Calculated properties

magnesium silicide Mg2Si [No. 225] by r²SCAN -> density 2.00 g/cm³, energy above competing phases -85 meV/atom, cohesive energy 2.90 eV/atom [lab value: density = 1.94 g/cm³ (cubic, 298 K)]
Mg4Se3S [No. 160] by HSE -> calculated least direct gap 3.71 eV
lanthanum silver silicide LaAg2Si2 [No. 139] by GGA-PBEsol -> formation energy -0.54 eV per atom
TlGe3SbTe5 [No. 8] by HSE -> calculated band gap 0.32 eV
titanium molybdenum nitride Ti5MoN6 [No. 12], neutral nitrogen-site vacancy by r²SCAN -> change of the net moment by a vacancy 0.00 μB
CaSnSe2 [P4/mmm], (110) surface by r²SCAN -> surface energy 0.33 J/m²
zinc tin oxide Zn15SnO16 [No. 8] by DD-r2SCANH with spin-orbit coupling -> calculated band gap 2.25 eV
scandium copper oxide Sc6Cu2O [No. 14] by r²SCAN -> bulk modulus 87 GPa
cadmium zinc selenide CdZn3Se4 [No. 215] by r2SCANh -> formation energy -0.87 eV per atom
Co5Ir3 intermetallic [No. 15] by r²SCAN -> formation energy 0.03 eV per atom
La8TiIr24Ga15 intermetallic [No. 35] by r²SCAN -> formation energy -0.76 eV per atom
Ag2Tl2GeTe4 [No. 42] by HSE -> calculated least direct gap 0.93 eV, calculated band gap with spin-orbit coupling 0.59 eV